{"formula": "ScZn2", "sg": "Fd-3m", "xc": "PBEsol", "ν (Hill average)": 0.265, "longitudinal sound velocity vl (polycrystalline) [km s⁻¹]": 5.194, "isotropic aggregate VS [km s⁻¹]": 2.937, "Debye temperature from elastic wave velocities [K]": 384.2}